DFT results

InCuNiNb [F-43m, cubic] | r2SCAN meta-GGA | wavelength of the dip in reflectivity 410 nm | dip reflectance 45 %
BiPt4Ca [F-43m, cubic] | r2SCAN meta-GGA | wavelength of the dip in reflectivity 560 nm | dip reflectance 44 %
Y6SbS5 [C2/m, monoclinic] | r2SCAN meta-GGA | wavelength of the dip in reflectivity 490 nm | dip reflectance 13 %
Al5CuY3 [P-62m, hexagonal] | r2SCAN meta-GGA | wavelength of the dip in reflectivity 390 nm | dip reflectance 51 %
Y5CSe4 [I4/mmm, tetragonal] | r2SCAN meta-GGA | wavelength of the dip in reflectivity 390 nm | dip reflectance 19 %
AlIn3Mg12 [P4/mmm, tetragonal] | r2SCAN meta-GGA | wavelength of the dip in reflectivity 550 nm | dip reflectance 81 %
AgY2La2 [I4/mmm, tetragonal] | r2SCAN meta-GGA | wavelength of the dip in reflectivity 580 nm | dip reflectance 57 %
Ga4Au2Ba3 [C2/m, monoclinic] | r2SCAN meta-GGA | wavelength of the dip in reflectivity 460 nm | dip reflectance 34 %